Computed values

| Crystal | Case | Theory | Work function Φ [eV] |
|---|---|---|---|
| Ag3Sn | thin film exposing the (0001) face, approx. thickness 7 Å, In instead of the outermost Sn | PBEsol | 4.5 |